1. amorphous SiO2 surface model (OH coverage = 4.1 nm⁻²), band of the antisymmetric C-H stretch of CH3 bonded to Si (4 modes per cell) at the reacting site after the step O-H* + SiMe3(NEt2) → O-SiMe2(NEt2)* + CH4, 1.5 nm² cell: DFT (PBEsol) (remark: one small patch, and a learned potential made the glass; the product may have lower forms) average bond length for the stretching mode 1.103 Å